DFT results

| crystal | space group | case | method | remark | result |
|---|---|---|---|---|---|
| Zr3Nb3Ir2 | Pmm2 | - | SevenNet-0 (machine-learned potential) | - | formation enthalpy -0.39 eV per atom |
| trigonal HgBe5S3Se3 | #156 | - | PET-OMat-S+D3(BJ) (machine-learned potential) | - | volume per atom 17.0 Å3/atom |
| rhombohedral Hg3Zn2Se5 | #160 | - | r²SCANh | - | theoretical minimum vertical band gap 0.362 eV |
| trigonal diiron silicide (Fe2Si) | #164 | +1% (0001) biaxial strain | HSE06 | doubtful: the cells may be in different spin or electronic states, so their differences needn't come from the stated change; without LO-TO splitting | top zone-centre optical mode 332 1/cm |
| orthorhombic Ga5P2As3 | #44 | - | AM05 | - | electron band mass 0.06 m0 |
| tetragonal LiBaSH | #129 | - | MACE-MPA-0 (machine-learned potential) | - | elastic modulus C44 1.91 GPa; Poisson's ratio ν_H in the Hill approximation 0.343 |
| dhcp palladium | #194 | uniaxially strained by +1.6% along [11-20], zero transverse strain | HSE12s | without LO-TO splitting | top zone-centre optical mode 220 1/cm |
| cubic Mg3HgTe4 | #215 | ε_[001] = +3%, uniaxial | AM05 | without LO-TO splitting | top zone-centre optical mode 281 1/cm |